At the r2SCAN+rVV10 level, amorphous Zn78Ga12W10 oxide (remark: a learned potential made the glass) shows an isochoric specific heat capacity from harmonic phonons at 100 K of 0.218 J/g·K, an isochoric specific heat capacity from harmonic phonons at 150 K of 0.305 J/g·K, an isochoric specific heat capacity from harmonic phonons at 200 K of 0.370 J/g·K, an isochoric specific heat capacity from harmonic phonons at 250 K of 0.418 J/g·K, an isochoric specific heat capacity from harmonic phonons at 300 K of 0.452 J/g·K and an isochoric specific heat capacity from harmonic phonons at 400 K of 0.496 J/g·K. At the r2SCAN+rVV10 level, amorphous Al65Hf19Ti16 oxide (remark: a learned potential made the glass) shows an isochoric specific heat capacity from harmonic phonons at 500 K of 0.662 J/g·K and an isochoric specific heat capacity from harmonic phonons at 600 K of 0.693 J/g·K. According to r2SCAN+rVV10, melt-quenched amorphous silicon calcium boron oxynitride (Ca/(Si+Ca+B) = 0.24, B/(Si+Ca+B) = 0.06, N/(N+O) = 0.68) (remark: a learned potential made the glass) has an isochoric specific heat capacity from harmonic phonons at 100 K of 0.223 J/g·K, an isochoric specific heat capacity from harmonic phonons at 150 K of 0.373 J/g·K, an isochoric specific heat capacity from harmonic phonons at 200 K of 0.503 J/g·K, an isochoric specific heat capacity from harmonic phonons at 250 K of 0.613 J/g·K, an isochoric specific heat capacity from harmonic phonons at 300 K of 0.705 J/g·K and an isochoric specific heat capacity from harmonic phonons at 400 K of 0.841 J/g·K. According to r2SCAN+rVV10, melt-quenched amorphous Se0.56S0.31As0.13 (remark: a learned potential made the glass) has an isochoric specific heat capacity from harmonic phonons at 100 K of 0.254 J/g·K, an isochoric specific heat capacity from harmonic phonons at 150 K of 0.307 J/g·K, an isochoric specific heat capacity from harmonic phonons at 200 K of 0.336 J/g·K, an isochoric specific heat capacity from harmonic phonons at 250 K of 0.353 J/g·K, an isochoric specific heat capacity from harmonic phonons at 300 K of 0.363 J/g·K and an isochoric specific heat capacity from harmonic phonons at 400 K of 0.374 J/g·K. At the r2SCAN+rVV10 level, amorphous SiO<sub>2</sub>–ZnO (86 mol% SiO<sub>2</sub>, 14 mol% ZnO) (remark: a learned potential made the glass) shows an isochoric specific heat capacity from harmonic phonons at 100 K of 0.263 J/g·K, an isochoric specific heat capacity from harmonic phonons at 150 K of 0.400 J/g·K, an isochoric specific heat capacity from harmonic phonons at 200 K of 0.513 J/g·K, an isochoric specific heat capacity from harmonic phonons at 250 K of 0.609 J/g·K, an isochoric specific heat capacity from harmonic phonons at 300 K of 0.689 J/g·K and an isochoric specific heat capacity from harmonic phonons at 400 K of 0.811 J/g·K. At the r2SCAN meta-GGA level, a-W0.68Co0.12Si0.12Zr0.08 (remark: a learned potential made the glass) shows an isochoric specific heat capacity from harmonic phonons at 500 K of 0.171 J/g·K and an isochoric specific heat capacity from harmonic phonons at 600 K of 0.172 J/g·K. According to r2SCAN+rVV10, melt-quenched amorphous Si0.61Ca0.39O1.61 (remark: a learned potential made the glass) has an isochoric specific heat capacity from harmonic phonons at 100 K of 0.289 J/g·K, an isochoric specific heat capacity from harmonic phonons at 150 K of 0.442 J/g·K, an isochoric specific heat capacity from harmonic phonons at 200 K of 0.561 J/g·K, an isochoric specific heat capacity from harmonic phonons at 250 K of 0.656 J/g·K, an isochoric specific heat capacity from harmonic phonons at 300 K of 0.732 J/g·K and an isochoric specific heat capacity from harmonic phonons at 400 K of 0.844 J/g·K. At the r2SCAN+rVV10 level, melt-quenched amorphous In0.7Sn0.3Ox (remark: a learned potential made the glass) shows an isochoric specific heat capacity from harmonic phonons at 500 K of 0.421 J/g·K and an isochoric specific heat capacity from harmonic phonons at 600 K of 0.433 J/g·K. At the r2SCAN+rVV10 level, melt-quenched amorphous Sn0.52Ga0.29Mg0.19O1.67 (remark: a learned potential made the glass) shows an isochoric specific heat capacity from harmonic phonons at 500 K of 0.521 J/g·K and an isochoric specific heat capacity from harmonic phonons at 600 K of 0.539 J/g·K. At the r2SCAN+rVV10 level, melt-quenched amorphous Si0.51B0.36Y0.13O1.76 (remark: a learned potential made the glass) shows an isochoric specific heat capacity from harmonic phonons at 100 K of 0.270 J/g·K, an isochoric specific heat capacity from harmonic phonons at 150 K of 0.404 J/g·K, an isochoric specific heat capacity from harmonic phonons at 200 K of 0.518 J/g·K, an isochoric specific heat capacity from harmonic phonons at 250 K of 0.614 J/g·K, an isochoric specific heat capacity from harmonic phonons at 300 K of 0.696 J/g·K and an isochoric specific heat capacity from harmonic phonons at 400 K of 0.823 J/g·K. According to r2SCAN+rVV10, melt-quenched amorphous Si0.39Zr0.31Ta0.3O2.15 (remark: a learned potential made the glass) has an isochoric specific heat capacity from harmonic phonons at 100 K of 0.169 J/g·K, an isochoric specific heat capacity from harmonic phonons at 150 K of 0.255 J/g·K, an isochoric specific heat capacity from harmonic phonons at 200 K of 0.324 J/g·K, an isochoric specific heat capacity from harmonic phonons at 250 K of 0.378 J/g·K, an isochoric specific heat capacity from harmonic phonons at 300 K of 0.420 J/g·K and an isochoric specific heat capacity from harmonic phonons at 400 K of 0.480 J/g·K. At the r2SCAN+rVV10 level, melt-quenched amorphous silicon-carbon-hydrogen (60 at.% Si, 13 at.% C and 27 at.% H, mass density 1.908 g cm⁻³) (remark: a learned potential made the glass; the alloy has partly unmixed) shows an isochoric specific heat capacity from harmonic phonons at 100 K of 0.339 J/g·K, an isochoric specific heat capacity from harmonic phonons at 150 K of 0.521 J/g·K, an isochoric specific heat capacity from harmonic phonons at 200 K of 0.661 J/g·K, an isochoric specific heat capacity from harmonic phonons at 250 K of 0.767 J/g·K, an isochoric specific heat capacity from harmonic phonons at 300 K of 0.846 J/g·K and an isochoric specific heat capacity from harmonic phonons at 400 K of 0.957 J/g·K. According to r2SCAN+rVV10, melt-quenched amorphous silicon magnesium oxynitride (Mg/(Si+Mg) = 0.47, N/(N+O) = 0.41) (remark: a learned potential made the glass) has an isochoric specific heat capacity from harmonic phonons at 100 K of 0.243 J/g·K, an isochoric specific heat capacity from harmonic phonons at 150 K of 0.419 J/g·K, an isochoric specific heat capacity from harmonic phonons at 200 K of 0.568 J/g·K, an isochoric specific heat capacity from harmonic phonons at 250 K of 0.690 J/g·K, an isochoric specific heat capacity from harmonic phonons at 300 K of 0.788 J/g·K and an isochoric specific heat capacity from harmonic phonons at 400 K of 0.927 J/g·K. At the r2SCAN meta-GGA level, a-Fe0.61B0.24Zr0.15 (remark: a learned potential made the glass) shows an isochoric specific heat capacity from harmonic phonons at 100 K of 0.221 J/g·K, an isochoric specific heat capacity from harmonic phonons at 150 K of 0.310 J/g·K, an isochoric specific heat capacity from harmonic phonons at 200 K of 0.365 J/g·K, an isochoric specific heat capacity from harmonic phonons at 250 K of 0.400 J/g·K, an isochoric specific heat capacity from harmonic phonons at 300 K of 0.423 J/g·K and an isochoric specific heat capacity from harmonic phonons at 400 K of 0.451 J/g·K. According to r2SCAN+rVV10, melt-quenched amorphous Sn0.58Ga0.22Al0.2O1.79 (remark: a learned potential made the glass) has an isochoric specific heat capacity from harmonic phonons at 500 K of 0.517 J/g·K and an isochoric specific heat capacity from harmonic phonons at 600 K of 0.537 J/g·K. At the r2SCAN+rVV10 level, melt-quenched amorphous Sb0.43Te0.37Si0.2 (remark: a learned potential made the glass) shows an isochoric specific heat capacity from harmonic phonons at 500 K of 0.232 J/g·K and an isochoric specific heat capacity from harmonic phonons at 600 K of 0.234 J/g·K. At the r2SCAN+rVV10 level, melt-quenched amorphous Al0.47Hf0.36La0.17O1.68 (remark: a learned potential made the glass) shows an isochoric specific heat capacity from harmonic phonons at 500 K of 0.458 J/g·K and an isochoric specific heat capacity from harmonic phonons at 600 K of 0.476 J/g·K. At the r2SCAN+rVV10 level, melt-quenched amorphous Se0.53Te0.25Ge0.22 (remark: a learned potential made the glass) shows an isochoric specific heat capacity from harmonic phonons at 100 K of 0.199 J/g·K, an isochoric specific heat capacity from harmonic phonons at 150 K of 0.233 J/g·K, an isochoric specific heat capacity from harmonic phonons at 200 K of 0.250 J/g·K, an isochoric specific heat capacity from harmonic phonons at 250 K of 0.259 J/g·K, an isochoric specific heat capacity from harmonic phonons at 300 K of 0.265 J/g·K and an isochoric specific heat capacity from harmonic phonons at 400 K of 0.270 J/g·K. At the r2SCAN+rVV10 level, melt-quenched amorphous silicon lanthanum aluminum oxynitride (La/(Si+La+Al) = 0.3, Al/(Si+La+Al) = 0.05, N/(N+O) = 0.19) (remark: a learned potential made the glass) shows an isochoric specific heat capacity from harmonic phonons at 100 K of 0.197 J/g·K, an isochoric specific heat capacity from harmonic phonons at 150 K of 0.296 J/g·K, an isochoric specific heat capacity from harmonic phonons at 200 K of 0.376 J/g·K, an isochoric specific heat capacity from harmonic phonons at 250 K of 0.442 J/g·K, an isochoric specific heat capacity from harmonic phonons at 300 K of 0.496 J/g·K and an isochoric specific heat capacity from harmonic phonons at 400 K of 0.574 J/g·K. At the r2SCAN+rVV10 level, melt-quenched amorphous Ga0.43Ge0.3Zn0.27O1.52 (remark: a learned potential made the glass) shows an isochoric specific heat capacity from harmonic phonons at 100 K of 0.216 J/g·K, an isochoric specific heat capacity from harmonic phonons at 150 K of 0.315 J/g·K, an isochoric specific heat capacity from harmonic phonons at 200 K of 0.392 J/g·K, an isochoric specific heat capacity from harmonic phonons at 250 K of 0.451 J/g·K, an isochoric specific heat capacity from harmonic phonons at 300 K of 0.495 J/g·K and an isochoric specific heat capacity from harmonic phonons at 400 K of 0.555 J/g·K. At the r2SCAN+rVV10 level, amorphous Ge47Te36Se17 (remark: a learned potential made the glass) shows an isochoric specific heat capacity from harmonic phonons at 500 K of 0.263 J/g·K and an isochoric specific heat capacity from harmonic phonons at 600 K of 0.264 J/g·K. At the r2SCAN+rVV10 level, melt-quenched amorphous Se0.49Ga0.26Ge0.25 (remark: a learned potential made the glass) shows an isochoric specific heat capacity from harmonic phonons at 100 K of 0.226 J/g·K, an isochoric specific heat capacity from harmonic phonons at 150 K of 0.274 J/g·K, an isochoric specific heat capacity from harmonic phonons at 200 K of 0.296 J/g·K, an isochoric specific heat capacity from harmonic phonons at 250 K of 0.308 J/g·K, an isochoric specific heat capacity from harmonic phonons at 300 K of 0.315 J/g·K and an isochoric specific heat capacity from harmonic phonons at 400 K of 0.323 J/g·K. At the r2SCAN+rVV10 level, melt-quenched amorphous Si0.66Ba0.34O1.66 (remark: a learned potential made the glass) shows an isochoric specific heat capacity from harmonic phonons at 100 K of 0.220 J/g·K, an isochoric specific heat capacity from harmonic phonons at 150 K of 0.308 J/g·K, an isochoric specific heat capacity from harmonic phonons at 200 K of 0.378 J/g·K, an isochoric specific heat capacity from harmonic phonons at 250 K of 0.435 J/g·K, an isochoric specific heat capacity from harmonic phonons at 300 K of 0.481 J/g·K and an isochoric specific heat capacity from harmonic phonons at 400 K of 0.551 J/g·K. According to r2SCAN+rVV10, amorphous La59Si41 oxide (remark: a learned potential made the glass) has an isochoric specific heat capacity from harmonic phonons at 500 K of 0.484 J/g·K and an isochoric specific heat capacity from harmonic phonons at 600 K of 0.503 J/g·K.